DFT results

r2SCAN on r2SCAN+rVV10 geometries run on pristine monoclinic ZrO2(-111), surface Zr atom (bonded to 6 O, and to C of the adsorbate; 0.8 Å below the adsorbate-free surface's top heavy atom) beside intact adsorbed AlEt3, areal coverage of 0.75 per square nanometer finished: ground-state Bader charge of Zr = 2.64 e, Bader charge on core-ionised Zr, counting the hole's positive charge = 2.63 e